Calculated properties

ωB97M-V//ωB97X-D3(BJ) gives the gas-phase dissociation ZnMe(SiCl3) → Zn(SiCl3) + CH3 (remark: not checked against measurements) a 0 K bond dissociation energy of 3.07 eV.
PBE0-D3(BJ)//ωB97X-D3(BJ) predicts that the gas-phase dissociation Ni(CO)2(py) → Ni(CO)(py) + CO (py: pyridine) (remark: not checked against measurements) has a 0 K bond dissociation energy of 1.25 eV.
PBE0-D3(BJ)//ωB97X-D3(BJ) predicts that the gas-phase dissociation SiH(NEt2) → SiH + NEt2 (remark: not checked against measurements) has a 0 K bond dissociation energy of 3.89 eV.
r2SCAN-D4//ωB97X-D3(BJ) gives the gas-phase dissociation Mg(thd)2 → Mg(thd) + thd (thd: 2,2,6,6-tetramethyl-3,5-heptanedionato) (remark: not checked against measurements) a 0 K bond dissociation energy of 5.39 eV.
B2GP-PLYP-D3(BJ)//ωB97X-D3(BJ) gives the gas-phase dissociation GaMeBr2 → GaBr2 + CH3 (remark: not checked against measurements) a 0 K bond dissociation energy of 3.06 eV.
ωB97M-V//ωB97X-D3(BJ) gives the gas-phase dissociation Ge(NMe2)3 → Ge(NMe2)2 + NMe2 (remark: not checked against measurements) a 0 K bond dissociation energy of 0.99 eV.
r2SCAN-D4//ωB97X-D3(BJ) gives the gas-phase dissociation tBu-dad → (CH3)3CNCHCHN + tBu (parent molecule: 1,4-di-tert-butyl-1,4-diazabutadiene) (remark: not checked against measurements) a 0 K bond dissociation energy of 2.79 eV.
ωB97M-V//ωB97X-D3(BJ) gives the gas-phase dissociation Al(O)H → AlO + H (remark: not checked against measurements) a 0 K bond dissociation energy of 3.10 eV.